Simulation summary

SiC (F-43m), interstitial C at the C core of the 90° Shockley partial, Burgers vector 1/6⟨112⟩, line along ⟨110⟩, glide plane (111), core structure: glide set, with the double-period reconstruction, one defect per 12.3 Å of line by HSE06 on r2SCAN geometries (remark: not checked against measurements) => lowest-formation-energy charge state in the dislocation core, EF at midgap 0.00 e, stable q (bulk site, EF − EV = Eg/2) 1 e, charge transition level ε(+1/0) at the dislocation core, relative to the bulk VBM 0.83 eV, charge transition level ε(0/-1) at the dislocation core, relative to the bulk VBM 2.08 eV, (+2/+1) transition level above the bulk valence band maximum for the defect in bulk material 1.03 eV, (+1/0) transition level above the bulk valence band maximum for the defect in bulk material 1.74 eV
GaAs (F-43m), Zn on Ga's site at the Ga core of the perfect 60° dislocation, Burgers vector 1/2⟨110⟩, line along ⟨110⟩, glide plane (111), core structure: glide set, with a 5/7 ring and a single period, one defect per 16.0 Å of line by HSE06 on r2SCAN geometries (remark: not checked against measurements) => lowest-formation-energy charge state in the dislocation core, EF at midgap -1 e, stable q (bulk site, EF − EV = Eg/2) -1 e